DFT results

Calculations on YScAl₂N₄ (C2/m, #12) (biaxially strained by +2.4% in the (010) plane, cell otherwise fixed) with r²SCAN yield a ΔE vs. the undeformed cell of 15.53 meV per atom and a ⟨σ∥⟩ (tension positive) of 9.036 GPa.
Calculations on La3AuS6 (P-1) (-3.6% biaxial strain in the (001) plane) with PET-OMat-S (machine-learned potential) yield a ΔE vs. the undeformed cell of 20.47 meV per atom and a ⟨σ∥⟩ (tension positive) of -3.521 GPa.
With MACE-MPA-0 (machine-learned potential), we obtain for hcp Cd (uniaxial strain ∥ [112̄0]: -0.75%) a ΔE vs. the undeformed cell of 0.175 meV per atom and a longitudinal stress in uniaxial tension (+) or compression (−) of -0.344 GPa.
Calculations on CsY₂TlSe₄ (P6̄m2, #187) (uniaxial strain ∥ [0001]: -1%) with PBEsol yield a ΔE vs. the undeformed cell of 0.583 meV per atom and a longitudinal stress in uniaxial tension (+) or compression (−) of -0.632 GPa.
With r²SCAN, we obtain for In₂GaAlSe₄ (C2, #5) (biaxially strained by +4.5% in the (001) plane, cell otherwise fixed) a ΔE vs. the undeformed cell of 19.83 meV per atom and a ⟨σ∥⟩ (tension positive) of 2.298 GPa.
Calculations on Mg4TaNbN6 (Cm) (+0.8% biaxial strain in the (100) plane) with r²SCAN yield a ΔE vs. the undeformed cell of 0.968 meV per atom and a ⟨σ∥⟩ (tension positive) of 1.472 GPa.
With optPBE-vdW, we obtain for B2 KH (biaxially strained by +2.4% in the (001) plane, cell otherwise fixed) a ΔE vs. the undeformed cell of 3.190 meV per atom and a ⟨σ∥⟩ (tension positive) of 1.191 GPa.
Calculations on SrPdSb (P-6m2) (+3% uniaxial strain along [1-100], other dimensions held) with LDA (remark: doubtful) yield a ΔE vs. the undeformed cell of 9.899 meV per atom.
With r²SCAN, we obtain for Sr₂CaPbTe₄ (P2/m, #10) (uniaxial strain ∥ [001]: +0.5%) a ΔE vs. the undeformed cell of 0.136 meV per atom and a longitudinal stress in uniaxial tension (+) or compression (−) of 0.243 GPa.
With r²SCAN+rVV10, we obtain for InGa₅BAs₇ (R3m, #160) (uniaxial strain ∥ [0001]: +3%, transverse dimensions constant) a ΔE vs. the undeformed cell of 9.839 meV per atom and a longitudinal stress in uniaxial tension (+) or compression (−) of 4.676 GPa.
Calculations on Ca2V2O7 (P-1) (+2% biaxial strain in the (001) plane) with r²SCAN yield a ΔE vs. the undeformed cell of 5.537 meV per atom and a ⟨σ∥⟩ (tension positive) of 3.282 GPa.
Calculations on GaAl₂B₂Sb₅ (R3m, #160) (uniaxial strain ∥ [0001]: -1.5%, transverse dimensions constant) with PBEsol yield a ΔE vs. the undeformed cell of 2.564 meV per atom and a longitudinal stress in uniaxial tension (+) or compression (−) of -2.280 GPa.